Calculated properties

Calculations on regular germanium-germanium bond near the interface of GeO2 on Ge(001) (1.1 Å into the Ge from interface 1, total charge 0, reaction: Ge-Ge + H2 → Ge-H + H-Ge) with RPBE + transition-state theory with a kT/h prefactor (remark: one path at one site in one model; the reactants have a lower arrangement; not checked against measurements) yield a log10 of the zero-point-corrected forward rate per second (at 125 °C) of -12.0 and a log10 of the zero-point-corrected forward rate per second (at 400 °C) of -1.6.